Computed values

## cubic ScSb (100)/C11b TaNi₂ (001)
r2SCAN+rVV10 results
separation work: 2.59 J/m^2
shortest interatomic distance across the interface: 2.46 angstrom
V_CPD: -0.92 eV

## tetragonal WSi₂ (001)/orthorhombic Sc₂S₃ (001)
r2SCAN+rVV10 results
remark: this method failed a lab check: work of separation
separation work: 1.06 J/m^2

## Zn₀.₃₁₂₅Mg₀.₆₈₇₅S₀.₅₆₂₅Se₀.₁₈₇₅Te₀.₂₅/MgSe heterojunction, coherently strained to (110)-oriented InP
HSE06 + SOC results
band offset CBM(MgSe) − CBM(Zn₀.₃₁₂₅Mg₀.₆₈₇₅S₀.₅₆₂₅Se₀.₁₈₇₅Te₀.₂₅): 0.216 eV
band offset VBM(Zn₀.₃₁₂₅Mg₀.₆₈₇₅S₀.₅₆₂₅Se₀.₁₈₇₅Te₀.₂₅) − VBM(MgSe): 0.797 eV
calculated band gap of Zn₀.₃₁₂₅Mg₀.₆₈₇₅S₀.₅₆₂₅Se₀.₁₈₇₅Te₀.₂₅: 2.520 eV
calculated band gap of MgSe: 3.533 eV

## cubic NbN (100)/monoclinic TaSb₂ (001)
r2SCAN+rVV10 results
separation work: 2.24 J/m^2
shortest interatomic distance across the interface: 2.01 angstrom
V_CPD: -0.53 eV

## defect chalcopyrite ZnAl₂Se₄ (100)/cubic Cs₂TeBr₆ (100)
r2SCAN+rVV10 with HSE06 band edges results
band offset VBM(ZnAl₂Se₄) − VBM(Cs₂TeBr₆): -1.74 eV
band offset CBM(ZnAl₂Se₄) − CBM(Cs₂TeBr₆): -0.95 eV

## hexagonal Cr₂AlC (0001)/PbFCl-type NdSF (001) stack
r2SCAN+rVV10 with HSE06 band edges results
remark: this method failed a lab check: a barrier's change between two metals on one substrate; 4f levels left out
Schottky barrier height for electrons: -0.15 eV
Schottky barrier height for holes: 2.21 eV

## TiB2 on c-BN(001)
r2SCAN with HSE06 band edges results
remark: this method failed its lab check
Schottky barrier height for electrons: 2.52 eV
Schottky barrier height for holes: 3.26 eV

## cubic SrZrO₃ (100)/cubic ZnS (110)
r2SCAN+rVV10 with HSE06 band edges results
band offset VBM(SrZrO₃) − VBM(ZnS): -1.06 eV
band offset CBM(SrZrO₃) − CBM(ZnS): 0.39 eV

## a-HfO₂/crystalline HfYN₂ interface, interfacial oxygen 4.5 nm⁻²
r2SCAN with HSE06 band edges results
remark: a learned potential made the glass; doubtful
Schottky barrier height for holes: 3.964 eV

## Fm-3m TaC(100) on P212121 BeO2H2(001)
r2SCAN+rVV10 with HSE06 band edges results
remark: this method failed a lab check: a barrier's change between two metals on one substrate
Schottky barrier height for electrons: 1.57 eV
Schottky barrier height for holes: 6.03 eV

## MgS₀.₂₅Se₀.₆₂₅Te₀.₁₂₅/MgS₀.₁₂₅Se₀.₇₅Te₀.₁₂₅ heterojunction, coherently strained to (001)-oriented InP
HSE06 + SOC results
band offset CBM(MgS₀.₁₂₅Se₀.₇₅Te₀.₁₂₅) − CBM(MgS₀.₂₅Se₀.₆₂₅Te₀.₁₂₅): -0.004 eV
band offset VBM(MgS₀.₂₅Se₀.₆₂₅Te₀.₁₂₅) − VBM(MgS₀.₁₂₅Se₀.₇₅Te₀.₁₂₅): -0.049 eV
calculated band gap of MgS₀.₂₅Se₀.₆₂₅Te₀.₁₂₅: 3.125 eV
calculated band gap of MgS₀.₁₂₅Se₀.₇₅Te₀.₁₂₅: 3.071 eV

## Cmcm ZrGe2(010) on Cc Cu2GeSe3(010)
r2SCAN+rVV10 results
shortest interatomic distance across the interface: 2.47 angstrom
dipole-induced potential shift at the interface: -1.16 eV

## Co (0001) on a rhombohedral trifluoride-type AlF₃ (011̄2) substrate
r2SCAN+rVV10 results
remark: this method failed a lab check: a work of adhesion's change between two substrates
ideal work of separation (W_sep): 0.45 J/m^2
min(W_sep, 2γ_metal): 0.45 J/m^2
angle of contact: 145 deg

## tetragonal ZnGeAs₂ (100)/tetragonal ZnSnP₂ (100), lattice match 2
r2SCAN+rVV10 with HSE06 band edges results
remark: not checked against measurements
band offset VBM(ZnGeAs₂) − VBM(ZnSnP₂): 0.47 eV
band offset CBM(ZnGeAs₂) − CBM(ZnSnP₂): -0.23 eV

## MoTe₂/MoSe₂ vdW heterojunction
r2SCAN+rVV10 with HSE06 band edges results
band offset CBM(MoTe₂) − CBM(MoSe₂): 0.045 eV

## hexagonal AuSn (101̄1)/tetragonal Ga₂AsP (100) [zincblende (110)]
r2SCAN+rVV10 results
remark: this method failed a lab check: work of separation
separation work: 1.07 J/m^2

## Ti(0001) on YF3(111) (β-YF3 structure)
r2SCAN+rVV10 results
film–substrate separation: 1.55 angstrom

## cubic LaPd₃ (110)/cubic ZnS (110)
r2SCAN+rVV10 results
shortest interatomic distance across the interface: 2.34 angstrom
dipole-induced potential shift at the interface: -0.73 eV

## GaN/a-B₀.₆Al₀.₄O₁.₅ interface
r2SCAN with hybrid band edges results
remark: a learned potential made the glass; this method failed a lab check: barrier for electrons
conduction band discontinuity (barrier for electrons): 4.18 eV

## Al-doped Er₃Si₅(0001)/Si(111) interface (Al on Si site), 1.3×10¹⁴ per cm²
hybrid DFT (HSE06) results
remark: the reference site may not be converged; an idealized interface; the same calculation in r2SCAN failed its lab check
segregation energy from bulk Si: -1.10 eV
ΔE_seg (Er₃Si₅ bulk → interface): 0.10 eV
ΔE for impurity transfer (bulk Si → bulk Er₃Si₅): -1.20 eV

## cubic AlSb (111)B/rhombohedral MgTiO₃ (0001)
r2SCAN+rVV10 with HSE06 band edges results
band offset VBM(AlSb) − VBM(MgTiO₃): 4.42 eV
band offset CBM(AlSb) − CBM(MgTiO₃): 0.71 eV

## cubic Ge (110)/tetragonal CuInSe₂ (110)
r2SCAN+rVV10 results
band offset VBM(Ge) − VBM(CuInSe₂): 0.41 eV
observed: the interface of Ge with CuInSe2: valence band offset 0.48 eV (in size, amorphous Ge on fractured CuInSe2, staggered gaps, photoemission)

## La (111) on a B-type pentoxide-type Nb₂O₅ (100) substrate
r2SCAN+rVV10 with HSE06 band edges results
Schottky barrier height for electrons: 0.26 eV

## CuAl₂ contact to 6H-SiC (0001̄)
r2SCAN with HSE06 band edges results
remark: this method failed its lab check
Schottky barrier height for electrons: 2.11 eV
Schottky barrier height for holes: 0.80 eV

## CrCuP₂Se₆ in bilayer form
r2SCAN+rVV10 results
layer-breathing force constant per unit area (Kz): 49.6 GPa/nm
interlayer shear force constant per unit area: 11.1 GPa/nm
interlayer gap between outermost atomic planes: 3.397 angstrom

## Lu₃Si₅ contact to O-terminated diamond (100)
r2SCAN with HSE06 band edges results
remark: this method failed its lab check
Schottky barrier height for electrons: 3.19 eV
Schottky barrier height for holes: 2.11 eV

## crystalline Ir3Hf on amorphous ZrO2 with 2 O/nm² between them
DFT (r2SCAN) results
remark: a learned potential made the glass; this method failed its lab check
effective work function: 4.580 eV

## P-doped TiSi(111)/Si(001) interface (P on Si site), 0.56×10¹⁴ per cm²
DFT (r2SCAN) results
remark: the reference site may not be converged; an idealized interface; this method failed its lab check
segregation energy from bulk Si: -1.16 eV
ΔE_seg (TiSi bulk → interface): -0.36 eV

## rhombohedral Al₂O₃ (0001)/hexagonal WS₂ (0001)
r2SCAN+rVV10 results
separation work: 0.43 J/m^2
shortest interatomic distance across the interface: 2.81 angstrom
dipole-induced potential shift at the interface: 0.64 eV

## CsCl-type YAg (100)/tetragonal Fe₂B (001)
r2SCAN+rVV10 results
separation work: 4.26 J/m^2
shortest interatomic distance across the interface: 2.74 angstrom
V_CPD: -2.08 eV

## NaCl-type InTe (100)/cubic RuSi (100)
r2SCAN+rVV10 results
remark: this method failed a lab check: work of separation
separation work: 1.61 J/m^2

## Rh (001) on a MnP-type PdSi (111) substrate
r2SCAN+rVV10 results
film–substrate separation: 1.44 angstrom